DFT results

When ordered PdGe0.5Si0.5 (space group Pmc21, #26) is calculated with PET-MAD-S 1.6 (machine-learned potential), the enthalpy of formation is -0.45 eV atom⁻¹. When intermetallic AuCu2 (space group P-3m1, #164) is calculated with DFT (r2SCAN), the enthalpy of formation is 0.06 eV atom⁻¹. When a freestanding sheet of ScSbTe3 is calculated with DFT-LDA, the enthalpy of formation is -0.60 eV atom⁻¹. We ran DFT (PBEsol) on HfVO4 (space group Cmmm) (1 + 1 superlattice) and found that its enthalpy of formation is -2.95 eV atom⁻¹. We ran rVV10 on a freestanding sheet of LuTlPI (remark: doubtful: it includes the strain energy of another functional's geometry) and found that its enthalpy of formation is -0.98 eV atom⁻¹. When intermetallic WAl5 (space group P6322, #182) is calculated with LAK, the enthalpy of formation is -0.18 eV atom⁻¹. When SrPt2 (space group Fd-3m) is calculated with PET-OMat-S (machine-learned potential), the enthalpy of formation is -0.87 eV atom⁻¹. When ordered Mg2Zn0.5Cd0.5As2 (space group P-4m2, #115) (superlattice with a 1 + 1 repeat) is calculated with PET-OMat-S (machine-learned potential), the enthalpy of formation is -0.38 eV atom⁻¹. When YIrAl (space group Imma) is calculated with DFT (PBE), the enthalpy of formation is -0.84 eV atom⁻¹. When a sheet of GeSb2S4 is calculated with DFT-LDA, the enthalpy of formation is -0.28 eV atom⁻¹. We ran MACE-MPA-0 (machine-learned potential) on ordered Mg0.5Cd0.5SiAsP (space group P-4, #81) (superlattice with a 2 + 2 repeat) and found that its enthalpy of formation is -0.27 eV atom⁻¹. When Zr3Hg (space group Pm-3n) is calculated with DFT (PBEsol), the enthalpy of formation is -0.27 eV atom⁻¹. When ordered Cs0.5K0.5SnP (space group P3m1, #156) (superlattice with a 2 + 2 repeat) is calculated with DFT (PBEsol), the enthalpy of formation is -0.36 eV atom⁻¹. We ran DFT (PBE) on ordered Zr0.5Ti0.5TaW (space group Pmna, #53) (superlattice with a 2 + 2 repeat) (remark: doubtful: it includes the strain energy of another functional's geometry) and found that its enthalpy of formation is 0.17 eV atom⁻¹. We ran DFT (PBE) on KAgTa2O6 (potassium silver tantalum oxide) (space group P4/mmm, #123) (superlattice with a 2 + 2 repeat) and found that its enthalpy of formation is -2.31 eV atom⁻¹. We ran DFT (PBE) on ordered Ta0.5Nb0.5N (space group Pmma, #51) and found that its enthalpy of formation is -1.11 eV atom⁻¹.